Simulation summary

wurtzite GaAs (space group P63mc), +0.75% biaxial strain in the (0001) plane | GW (G0W0@PBE) | theoretical Eg 1.1 eV [measured: unstrained GaAs (phase not stated): band gap = 1.4 eV (cesiated surface)]
monoclinic ordered Hf₀.₅Zr₀.₅O₂ (space group Pc), +1% uniaxial strain along [001] | LDA | electron effective mass 1.79 m₀
trigonal ordered Mg₀.₅Zn₀.₅S₀.₅Se₀.₅ (space group P3m1), +1.5% biaxial strain in the (0001) plane | PET-OMAD-S (machine-learned potential) | volume per atom 23 Å^3/atom
rhombohedral InNaO₂ (space group R-3m) | GGA-PBEsol | calculated density 4.613 g/cm^3 | mean nearest-neighbour (NN) spacing 2.136 Å | a 3.312 Å | length of lattice vector c 19.30 Å | mean Na-site bond distance (CN = 2) 2.113 Å
KTlH4N2 (space group Pm) | PET-OMat-S (machine-learned potential) | lowest zone-center optical phonon frequency (negative if imaginary) -189.1 cm^-1
zincblende AsIn, +1.5% uniaxial strain along [111] | GGA-PBE | a 6.206 Å | calculated density 5.274 g/cm^3 | mean nearest-neighbour (NN) spacing 2.683 Å | shortest As–X distance (X in the first shell) 2.683 Å | maximum first-shell bond length around arsenic 2.700 Å | average transverse strain -0.338 % [measured: unstrained AsIn (F-43m): density = 5.67 g/cm³; unstrained AsIn (zincblende, F-43m): a = 6.04 Å (293 K)]
tetragonal ordered Hf₀.₅Ti₀.₅O₂ (space group I-4m2) | GW (G0W0@PBE) | theoretical lowest direct band-gap energy E_dir 4.265 eV
Fe3Co2Ni (space group P4/mmm), +3% uniaxial strain along [001] | LDA | a 2.770 Å | length of lattice vector c 8.273 Å | calculated density 9.001 g/cm^3 | mean nearest-neighbour (NN) spacing 2.390 Å | shortest Fe–X distance (X in the first shell) 2.385 Å | maximum first-shell bond length around iron 2.784 Å
trigonal C₄Mo₃Ti (space group P3m1) | LDA | E_f 0.1 eV atom⁻¹
hexagonal ordered Ta₀.₂Nb₀.₈N (space group P-6m2), +1.2% biaxial strain in the (11-20) plane | GGA-PBEsol | volume per atom 11 Å^3/atom
monoclinic CSi₂ (space group C2/m) | r²SCAN | Fermi-level density of states 0.184 states/eV per atom
orthorhombic IrSi₂Tb (space group Immm), -3% uniaxial strain along [100], other dimensions held | GGA-PBE (remark: doubtful: the cells may be in different spin or electronic states, so their differences needn't come from the stated change) | net spin moment 1.5 μ_B/atom
rhombohedral AlInO₃ (space group R3c) | GGA-PBE | bulk modulus 168 GPa
orthorhombic MoTi (space group Cmmm), -0.8% uniaxial strain along [010] | PBEsol+SOC | theoretical Eg 0.0 eV
tetragonal GaO₄P (space group I-4) | GGA-PBEsol (remark: without LO-TO splitting) | highest optical phonon frequency at Γ 1034 cm^-1
ordered chalcopyrite P₂SnZn, +3% uniaxial strain along [001] | GGA-PBEsol | a 5.569 Å | length of lattice vector c 11.62 Å | calculated density 4.534 g/cm^3 | mean nearest-neighbour (NN) spacing 2.411 Å | shortest Sn–X distance (X in the first shell) 2.527 Å | maximum first-shell bond length around tin 2.527 Å [measured: unstrained P2SnZn (chalcopyrite, I-42d): a = 5.65, c = 11.3 Å (298 K), density = 4.53 g/cm³ (from lattice constants)]